formula & case & theory & remark & result \\
\hline
hydroxylated α-Al$_{2}$O$_{3}$(0001) surface with 15.3 bridging OH groups per nm² & surface Al atom (bonded to 5 O; 1.4 Å below the adsorbate-free surface's top heavy atom) beside intact adsorbed PF5, adsorbed at a surface density of 0.73 × 10¹⁴ per cm² & r²SCAN on r²SCAN+rVV10 geometries & at best metastable, as a reacted form is lower; a bond of the surface opens & ground-state Bader charge of Al 2.50 e; net Bader charge of the core-ionized aluminum atom, core-hole charge included 2.96 e \\
wurtzite aluminum nitride & substitutional sodium impurity at the aluminum site, charge -2, atom: Al with 4 N at 1.80 to 1.92 Å, 3.1 Å from the defect & r²SCAN & - & ground-state Bader charge of Al 2.41 e; defect-induced change in the Bader charge on aluminum 0.00 e \\